Task: estimate the r2SCAN result for GeSb2S2Te2 (Pmm2, no. 25).
Answer: E_form -0.05 eV/atom